## zincite (ZnO), V_Zn–N_O complex, charge 0, spin 1/2, about C1 symmetry, nucleus: Zn with 3 O at 1.96 to 1.99 Å and 1 N at 1.99 Å, 1.99 Å from the atom with the most spin
DD-PBE0 on HSE06 geometries results
remark: this charge is never the stable one; the isotropic part lacks core polarization
⁶⁷Zn isotropic hyperfine interaction A_iso: -13.4 MHz
⁶⁷Zn anisotropic hyperfine constant b (A∥ = a + 2b): 2.39 MHz